Calculated properties

MoO(HCl)(NH2)Cl* dissociation to MoO(NH2)Cl* + HCl* on β-Mo2N(001) (Mo/N termination); harmonic transition-state theory on rev-vdW-DF2 (remark: this method missed its lab check on barriers); log10 of the forward rate constant in s⁻¹ (200 °C): 9.7; log10 of the forward rate constant in s⁻¹ (300 °C): 10.2; log10 of the forward rate constant in s⁻¹ (400 °C): 10.6; log10 of the backward rate constant in s⁻¹ (300 °C, per site at unit coverages): 7.4
Mg_Al at the Σ3 (112)[1-10] STGB in CsCl-type RuAl, on an Al site at a distance of 1.4 Å from the grain boundary plane, 1 solute atom per 0.87 nm² of boundary; DFT-r2SCAN (remark: not checked against measurements; the host has moments that may be an artifact); segregation energy from a substitutional site in bulk RuAl (negative if bound): -0.34 eV
V_O with added N near the a-SiO2/a-InGaZnO4 interface (model 2), at a depth of 0.4 Å in amorphous SiO2 from interface 1; DFT-HSE06 (remark: one site in one model; includes a wider rearrangement of the stack; not checked against measurements); passivation reaction energy (negative if exothermic) exchanging atoms with N2 molecules (Fermi level at mid-gap of amorphous InGaZnO4): 1.49 eV; passivation reaction energy (negative if exothermic) from NH3, releasing 3/2 H2 (Fermi level at mid-gap of amorphous InGaZnO4): 2.60 eV
O-covered TiN(111) (1 ML O in the sites the next N layer would occupy), 1/3 of the O carrying H, tetrakis(dimethylamido)molybdenum adsorbed, surface cell area 0.93 nm²; RPBE//r2SCAN+rVV10 (remark: not checked against measurements; a lower, reacted state exists); molecular adsorption energy (negative if bound): 0.36 eV
c-indium oxide, In vacancy (V_In), charge +2, spin 3/2, on the In site with 6 O at a mean 2.19 Å, about C2 symmetry, nucleus: In with 6 O at 2.12 to 2.47 Å, 4.16 Å from the atom with the most spin, mean of 2 alike; r2SCAN on HSE06 geometries (remark: a lower, rearranged state exists; the state is in doubt; the ground state is unsure); quadrupole coupling eQVzz/h of ¹¹⁵In: 196 MHz; net spin on the atom (in its Voronoi cell): -0.001 electrons
amorphous InGaZnO4 of low density (5.24 g/cm³), 24 In atoms, defect-free, quenched sample 6; HSE06 on r2SCAN geometries (remark: such values missed their lab check, which had only other elements; a learned potential made the glass); mean size of the quadrupole coupling C_Q of ¹¹⁵In (over all): 230 MHz; mean size of the quadrupole coupling C_Q of ¹¹⁵In (over the 16 bonded to 5 O): 252 MHz; mean size of the quadrupole coupling C_Q of ¹¹⁵In (over the 8 bonded to 6 O): 188 MHz
cubic silicon in Fd-3m, no. 227, Ge_Si at the extrinsic Frank partial, Burgers vector 1/3⟨111⟩, line along ⟨110⟩, fault plane (111), core structure: 5/7 ring, with every atom fourfold, one defect per 15.4 Å of line; DFT-r2SCAN (remark: this method missed its lab check); binding energy to the dislocation (positive if they attract, charge 0): 0.13 eV
MeSH adsorbed on bare θ-TaN(0001), ending in Ta, intact molecule, surface coverage 1.12 nm^-2; rev-vdW-DF2 (remark: the surface is metastable, as it has a lower form; at best metastable, as a reacted form is lower in r2SCAN+rVV10); shortest bond from adsorbate S to surface Ta: 2.47 Å
reactant-side complex (gas-phase insertion, SiH2Cl2 + SiH2 → SiH3SiHCl2), S = 0; PW6B95-D3(BJ)//ωB97X-D3(BJ) (remark: not checked against measurements); enthalpy at 298 K relative to the separated reactants: -45.6 kJ/mol
the gas-phase dissociative electron attachment e⁻ + AsH2(SiMe3) → AsH(SiMe3)⁻ + H; CCSD(T)//ωB97X-D3(BJ) (remark: not checked against measurements); thermochemical threshold energy at 0 K: 1.48 eV
the aqueous conversion of [Fe(CN)2(H2O)4] (octahedral, quintet, ligand bound by 2 C) to [Fe(CN)2(H2O)3] (trigonal bipyramidal, quintet, ligand bound by 2 C), balanced by liquid water; ligand, in any protonation state: cyanide; LC-ωPBE-D3(BJ)/SMD//B3LYP-D4 with no outer waters (remark: not checked against measurements); standard Gibbs energy change at 25 °C: -10.1 kJ/mol
Ar + I system (two neutral atoms in free space), interaction energy as a fraction of the bare internuclear repulsion, lowest state identified; scalar-relativistic r2SCAN (remark: not checked against measurements); screening function (0.25 Å apart): 0.180; screening function (0.3 Å apart): 0.142; screening function (0.35 Å apart): 0.112; screening function (0.4 Å apart): 0.0902; screening function (0.45 Å apart): 0.0739; screening function (0.5 Å apart): 0.0618